PET-OMat-S (machine-learned potential) run on Zn2STe in R3m finished: volume = 24.8 Å³ per atom